Q: What does LDA give for a gallium atom occupying a tin lattice site (site 4 of 5) in ordered Sn0.4375Ge0.125Si0.4375 (space group P2) (on 1 of 14 sublattice sites)?
A: The near-Fermi-level density of states (DOS, window half-width ≈ 0.4 eV) is 0.162 states/eV per atom.

Task: estimate the LDA result for Sc2Cu3Ga (space group R-3m).
Answer: near-Fermi-level density of states (DOS, window half-width ≈ 0.4 eV) 0.884 states/eV per atom

Task: estimate the WC result for the (101) surface of Sc2BiO2 (space group I4/mmm) (10.5 Å film).
Answer: calculated band gap Eg 0.0 eV

Task: estimate the LDA result for an arsenic atom occupying a tellurium lattice site in Mo3S3Se2Te (space group P3m1) (on 1 of 4 sublattice sites) (remark: doubtful: it includes the strain energy of another functional's geometry).
Answer: substitutional energy 0.1 eV